Calculated properties

formula	case	method	remark	result
coincidence interface of RuAl(110) with N-terminated TiN(111)	commensurate 13:21 interface supercell, rotated 11.3°, TiN strained 1.7%/-1.2%	r2SCAN	an idealized interface	closest Al-N contact distance between the two sides of the interface 1.88 Å; closest Al-Ti contact distance between the two sides of the interface 2.77 Å; closest Ru-N contact distance between the two sides of the interface 1.94 Å; closest Ru-Ti contact distance between the two sides of the interface 2.65 Å
coincidence interface of RuAl(110) with Ta-terminated WC-type TaN(0001)	commensurate 6:10 interface supercell, rotated 24.7°, TaN strained 1.6%/-0.5%	r2SCAN	an idealized interface	closest Al-N contact distance between the two sides of the interface 3.94 Å; closest Al-Ta contact distance between the two sides of the interface 2.65 Å; closest Ru-N contact distance between the two sides of the interface 3.70 Å; closest Ru-Ta contact distance between the two sides of the interface 2.45 Å
the coherent interface of Al(111) with Ti-terminated TiN(111)	matched at 1:1 surface cells, rotated by 0°, TiN strained by -5.6% and -5.6%	r2SCAN	an idealized interface; the partner is strained, as a thick film wouldn't be	closest Al-N contact distance between the two sides of the interface 3.83 Å; closest Al-Ti contact distance between the two sides of the interface 2.79 Å